We ran PBE+D3(BJ) on tetragonal HgNa$_{2}$O$_{2}$ [No. 139] ((001) plane strained biaxially by -3%) (remark: doubtful) and found that its CBM effective mass is 0.62 m_0. When rhombohedral TaNaN$_{2}$ [No. 166] is calculated with GLLB-SC, the CBM effective mass is 0.71 m_0. When rhombohedral TlBiS$_{2}$ (thallium bismuth disulfide) [No. 166] is calculated with r²SCAN, the CBM effective mass is 0.19 m_0. We ran GGA-PBE on rock-salt PbSe [Fm-3m] (+0.75% biaxial strain in the (001) plane) and found that its CBM effective mass is 0.12 m_0. Experiment gives unstrained PbSe (NaCl type, Fm-3m) an electron mass of 0.048 m_e (density-of-states, single valley). When cubic Al$_{4}$ZnMgO$_{8}$ [No. 216] is calculated with GGA-PBE, the CBM effective mass is 0.36 m_0. When tetragonal AlIn$_{2}$As$_{2}$Sb [No. 119] is calculated with r²SCAN, the CBM effective mass is 0.04 m_0. When rhombohedral BiNaSe$_{2}$ [No. 166] is calculated with PW91, the CBM effective mass is 0.17 m_0. When cristobalite-like boron orthophosphate ((100) plane strained biaxially by +1%) is calculated with PBEsol+D3, the CBM effective mass is 1.30 m_0. We ran PBE+D4 on wurtzite aluminium nitride [No. 186] (+1% biaxial (10$\bar{1}$0) strain at constant perpendicular cell length) and found that its CBM effective mass is 0.30 m_0. We ran GGA-PBEsol on Ca3NSb [Pm-3m] (-0.8% uniaxial strain along [001]) (remark: doubtful: the gap is so narrow that the bands may be inverted) and found that its CBM effective mass is 0.14 m_0. We ran GGA-PBE on zinc-blende carborundum (+1.8% shear deformation between [001] and [110]) (remark: doubtful) and found that its CBM effective mass is 0.29 m_0. Experimentally, unstrained SiC (zincblende, F-43m) has an electron mass of 0.31 m_e. When rhombohedral NaNCO [No. 160] (pressure: 2.5 GPa) is calculated with r²SCAN, the CBM effective mass is 0.61 m_0.